DFT results

Calculations on barium chromate (BaCrO4) (space group I41/a, #88) (-1% axial strain in the [100] direction) with DFT-PBEsol yield a calculated minimum direct energy gap of 2.584 eV. In the lab, unstrained BaCrO4 (Pnma) shows a band gap of 2.63 eV.
Calculations on SnHf3Cd4O12 (space group P-1, #2) (-3% axial strain in the [001] direction) with DFT (r2SCAN) yield a median energy of optical transitions of 8.605 eV, a strain energy of 9.982 meV per atom and a stress along the uniaxial loading direction (positive for tension) of -8.609 GPa.